compound  case  method  result
clean AlN(101̄0)  ordered monolayer of C6H6O (R-OH → RO* + H*, R = phenyl, H* on a surface anion), coverage 2.59 molecules nm⁻², 2 per surface cell  rev-vdW-DF2  avg. no. of bonds to substrate 1.5 per molecule; mean molecule–substrate oxygen–aluminum bond distance 1.82 Å; bond distance between the adsorbate C and the surface Al 2.25 Å
bare β-Ga2O3(010)  ordered monolayer of the amine C6H7N (R-NH2 → RNH2*, R = phenyl), 2.91 molecules per nm², 2 per cell  rev-vdW-DF2  avg. no. of bonds to substrate 1 per molecule; mean molecule–substrate nitrogen–gallium bond distance 2.06 Å